Q: What does r²SCAN give for Cu3MgZn9 (space group C2/m, #12)?
A: The ⟨q_Bader⟩(Mg) is 1.61 e, the ⟨q_Bader⟩(Cu) is -0.32 e and the ⟨q_Bader⟩(Zn) is -0.07 e.

Task: estimate the r²SCAN result for GeZr2 (space group Pnma, #62).
Answer: ⟨q_Bader⟩(Zr) 0.97 e and ⟨q_Bader⟩(Ge) -1.95 e

Q: What does r²SCAN give for Ag4LaMg2Y (space group R-3m, #166)?
A: The ⟨q_Bader⟩(La) is 1.43 e, the ⟨q_Bader⟩(Y) is 1.63 e, the ⟨q_Bader⟩(Mg) is 1.40 e and the ⟨q_Bader⟩(Ag) is -1.47 e.

Q: What does r2SCAN+rVV10 give for Ba3GdLuS6 (space group R-3c, #167)?
A: The ⟨q_Bader⟩(Ba) is 1.49 e, the ⟨q_Bader⟩(Gd) is 1.89 e, the ⟨q_Bader⟩(Lu) is 1.93 e and the ⟨q_Bader⟩(S) is -1.38 e.

Task: estimate the r2SCAN+rVV10 result for ordered ZnTe0.8Se0.2 (space group P3m1, #156).
Answer: ⟨q_Bader⟩(Zn) 0.64 e, ⟨q_Bader⟩(Te) -0.60 e and ⟨q_Bader⟩(Se) -0.84 e

Task: estimate the r2SCAN+rVV10 result for Br5GaRb4 (space group I4, #79).
Answer: ⟨q_Bader⟩(Rb) 0.84 e, ⟨q_Bader⟩(Ga) 0.64 e and ⟨q_Bader⟩(Br) -0.80 e

Q: What does r2SCAN+U give for Na2CaVO(PO4)2 (space group Pnma)?
A: The ⟨q_Bader⟩(Na) is 0.89 e, the ⟨q_Bader⟩(Ca) is 1.67 e, the ⟨q_Bader⟩(V) is 2.20 e, the ⟨q_Bader⟩(P) is 3.87 e and the ⟨q_Bader⟩(O) is -1.49 e.

Q: What does r2SCAN+U+rVV10 give for W2NI8 (space group P-1)?
A: The ⟨q_Bader⟩(W) is 1.67 e, the ⟨q_Bader⟩(N) is -1.09 e and the ⟨q_Bader⟩(I) is -0.28 e.

Task: estimate the r²SCAN result for Ba2NbO12Pt3 (space group C2, #5).
Answer: ⟨q_Bader⟩(Ba) 1.69 e, ⟨q_Bader⟩(Pt) 1.88 e, ⟨q_Bader⟩(Nb) 2.86 e and ⟨q_Bader⟩(O) -0.99 e

Q: What does r²SCAN give for IrLa8Zn2 (space group C2/m, #12)?
A: The ⟨q_Bader⟩(La) is 0.71 e, the ⟨q_Bader⟩(Ir) is -2.44 e and the ⟨q_Bader⟩(Zn) is -1.61 e.

Q: What does r²SCAN give for BaLaNi4Si2 (space group P-6m2, #187)?
A: The ⟨q_Bader⟩(Ba) is 1.15 e, the ⟨q_Bader⟩(La) is 1.46 e, the ⟨q_Bader⟩(Ni) is -0.55 e and the ⟨q_Bader⟩(Si) is -0.20 e.

Q: What does r²SCAN give for O6SnSr2Y (space group P2_1/c, #14)?
A: The ⟨q_Bader⟩(Sr) is 1.62 e, the ⟨q_Bader⟩(Y) is 2.20 e, the ⟨q_Bader⟩(Sn) is 2.56 e and the ⟨q_Bader⟩(O) is -1.33 e.

Q: What does r²SCAN give for AuPdSn6 (space group C2/m, #12)?
A: The ⟨q_Bader⟩(Pd) is -0.85 e, the ⟨q_Bader⟩(Au) is -1.00 e and the ⟨q_Bader⟩(Sn) is 0.31 e.

Task: estimate the r2SCAN+rVV10 result for Rb2KInBr6 (space group P21/c).
Answer: ⟨q_Bader⟩(Rb) 0.86 e, ⟨q_Bader⟩(K) 0.83 e, ⟨q_Bader⟩(In) 1.56 e and ⟨q_Bader⟩(Br) -0.68 e

Task: estimate the r²SCAN result for CoPdPtV (space group I-4m2, #119).
Answer: ⟨q_Bader⟩(V) 1.27 e, ⟨q_Bader⟩(Co) 0.20 e, ⟨q_Bader⟩(Pd) -0.48 e and ⟨q_Bader⟩(Pt) -0.98 e

Q: What does r²SCAN give for Al4LaPd2 (space group Pnma, #62)?
A: The ⟨q_Bader⟩(La) is 1.47 e, the ⟨q_Bader⟩(Pd) is -3.04 e and the ⟨q_Bader⟩(Al) is 1.15 e.

Task: estimate the r²SCAN result for FeMnRh6 (space group P4/mmm, #123).
Answer: ⟨q_Bader⟩(Mn) 0.92 e, ⟨q_Bader⟩(Fe) 0.79 e and ⟨q_Bader⟩(Rh) -0.28 e

Task: estimate the r²SCAN result for Ag4Au5Pt2 (space group C2/m, #12).
Answer: ⟨q_Bader⟩(Pt) -0.16 e, ⟨q_Bader⟩(Ag) 0.23 e and ⟨q_Bader⟩(Au) -0.12 e

Q: What does r2SCAN+U give for Ag2CrF6 (space group P-1, #2)?
A: The ⟨q_Bader⟩(Ag) is 0.90 e, the ⟨q_Bader⟩(Cr) is 2.26 e and the ⟨q_Bader⟩(F) is -0.68 e.

Q: What does r2SCAN+rVV10 give for Ga2GeTe4 (space group I-42m)?
A: The ⟨q_Bader⟩(Ga) is 0.69 e, the ⟨q_Bader⟩(Ge) is 0.41 e and the ⟨q_Bader⟩(Te) is -0.45 e.

Task: estimate the r2SCAN+rVV10 result for AgRbS3 (space group C2/c, #15).
Answer: ⟨q_Bader⟩(Rb) 0.84 e, ⟨q_Bader⟩(Ag) 0.34 e and ⟨q_Bader⟩(S) -0.39 e

Q: What does r²SCAN give for AmK3O6Sr2 (space group C2/m, #12)?
A: The ⟨q_Bader⟩(K) is 0.81 e, the ⟨q_Bader⟩(Sr) is 1.56 e, the ⟨q_Bader⟩(Am) is 2.35 e and the ⟨q_Bader⟩(O) is -1.32 e.

Q: What does r²SCAN give for Al2CrZn (space group P4/mmm, #123)?
A: The ⟨q_Bader⟩(Cr) is 0.07 e, the ⟨q_Bader⟩(Zn) is -0.81 e and the ⟨q_Bader⟩(Al) is 0.37 e.

Q: What does r²SCAN give for Au2Ba3Zn (space group Pnma, #62)?
A: The ⟨q_Bader⟩(Ba) is 1.11 e, the ⟨q_Bader⟩(Au) is -1.49 e and the ⟨q_Bader⟩(Zn) is -0.36 e.